Simulation summary

We ran r²SCAN+rVV10 on the reaction O-Co(iPr-amd)* + N2H4 → O-Co(NHNH2)* + HiPr-amd (co-reactant's ligand exchange; following O-H* + Co(iPr-amd)2 → O-Co(iPr-amd)* + HiPr-amd; the grafted Co is bonded to one O and one OH of the surface; iPr-amd = N,N'-diisopropylacetamidinato) on α-cristobalite SiO2(101) with 4.9 single silanols per nm² (1.63 nm² cell) (remark: the reference surface isn't in its lowest form; the reference surface relaxed to a lower form) and found that its zero-point correction to the activation barrier (from the adsorbed state) is -0.14 eV, its zero-point correction to the transition-state energy (relative to the separated reactants) is -0.03 eV, its zero-point correction to the adsorption energy before reaction is 0.11 eV and its zero-point correction to the reaction energy (from the separated reactants to the separated products) is 0.07 eV.